1. amorphous InGaZnO4 (cooled at 270 K/ps), Zn atom (bonded to 4 O; 2.81 Å from the defect) at an O vacancy (charge +2; the missing O was bonded to 2 In and 1 Ga; nearest metals In at 2.6 Å, In at 2.6 Å, Zn at 2.8 Å, In at 2.9 Å and Ga at 3.1 Å): r²SCAN (remark: such values missed their lab check; a learned potential made the glass) ⁶⁷Zn C_Q 23.0 MHz, electric field gradient asymmetry parameter 0.41